Calculated properties

DFT (r2SCAN) run on LaYNi2Ge4 (Amm2) finished: near-Fermi-level density of states (DOS, window half-width ≈ 0.2 eV) = 0.417 states/eV per atom
hybrid DFT (HSE06) run on NbVMo4 (P21/m), +1.2% biaxial strain in the (001) plane finished: mean atomic volume = 15.5 Å3/atom
SevenNet-l3i5 (machine-learned potential) run on Be2Cd2SeTe3 (No. 156) finished: C44 = 14.13 GPa, isotropic Poisson ratio (VRH) = 0.425, aggregate compressional wave velocity VP = 3.098 km s⁻¹, isotropic aggregate VS = 1.121 km s⁻¹, θD from elastic constants = 124.9 K
evGW0@r2SCAN run on F5SrY (No. 123), fixed SrLaF5 cell finished: calculated lowest direct band-gap energy E_dir = 9.918 eV
DFT (r2SCAN) run on Sr2AuZn (P21/m), -0.75% biaxial strain in the (001) plane finished: near-Fermi-level density of states (DOS, window half-width ≈ 0.2 eV) = 0.687 states/eV per atom, strain energy per atom = 0.446 meV/atom, mean biaxial stress (tension positive) = -0.330 GPa
r2SCAN+SOC run on Mg5Ta3Zr (No. 15) (remark: doubtful: it includes the strain energy of another functional's geometry) finished: enthalpy of formation = 0.14 eV/atom
Stillinger-Weber (force field) run on Cd3Hg2ZnTe6 (P3m1) finished: mean atomic volume = 32.8 Å3/atom
rVV10 run on Ga2SeTe2 (No. 166) finished: ρ = 5.968 g/cm3, mean NN distance = 2.796 Å, unit-cell parameter a = 4.078 Å, c = 27.45 Å, Ga-site bond length averaged over the 6 nearest neighbours = 2.841 Å
hybrid DFT (HSE06) run on Br4Cs2F2S (No. 139) finished: mean atomic volume = 33.6 Å3/atom
PET-OMat-S (machine-learned potential) run on K2SnI6 (P4/mnc) finished: mean atomic volume = 44.5 Å3/atom
WC run on Zr4O2SbS (P-6m2), +1.5% shear strain between [0001] and [1-100] finished: near-Fermi-level density of states (DOS, window half-width ≈ 0.2 eV) = 0.515 states/eV per atom
DFT (LDA) run on Al2Cd2Y (No. 139) finished: enthalpy of formation = -0.24 eV/atom
DFT (PBEsol) run on Y3Zn2In3 (P-62m) finished: near-Fermi-level density of states (DOS, window half-width ≈ 0.2 eV) = 0.609 states/eV per atom
CHGNet 0.3.0 (machine-learned potential) run on Cu3AsS2Se2 (Fmm2), +2.4% biaxial strain in the (100) plane, other dimensions held finished: strain energy per atom = 8.847 meV/atom, mean biaxial stress (tension positive) = 2.745 GPa
SevenNet-0 (machine-learned potential) run on MgSnN2 (R-3m) finished: compression modulus = 189 GPa
DFT (r2SCAN) run on Mo6NbNi5 (No. 71) finished: calculated VBM–CBM gap = 0.00 eV
WC run on RuTa5 (No. 12), -1.5% equibiaxial strain in (001) finished: calculated VBM–CBM gap = 0.00 eV
PET-MAD-S 1.6 (machine-learned potential) run on AgAlCuNi (No. 47), +1% equibiaxial strain in (001) finished: strain energy per atom = 1.550 meV/atom, mean biaxial stress (tension positive) = 1.877 GPa
r2SCAN+D3(BJ) run on AuCl3 (auric chloride) (No. 14), +3% equibiaxial strain in (001) (remark: doubtful) finished: directionally averaged hole effective mass (harmonic mean) = 2.363 m_0
DFT (PBEsol) run on GeNi3Pd3Si5 (No. 99) finished: lowest q = 0 optical phonon frequency ν_opt (minus sign if imaginary) = 68.05 cm-1
DFT (LDA) run on CeNi2P2 (I4/mmm) finished: near-Fermi-level density of states (DOS, window half-width ≈ 0.2 eV) = 1.113 states/eV per atom
DFT (r2SCAN) run on Cu4P6N12O (I-43m) finished: unit-cell parameter a = 7.982 Å, ρ = 4.077 g/cm3, mean NN distance = 1.707 Å
HISS run on CoTi (No. 62) (remark: doubtful: it relaxed to a cell whose proportions differ from the given one's by over 8%) finished: calculated VBM–CBM gap = 0.00 eV; vs expt.: CoTi (Pm-3m): band gap 0 eV (a metal, no gap)
sX-LDA run on FGaN (No. 12) finished: calculated VBM–CBM gap = 2.72 eV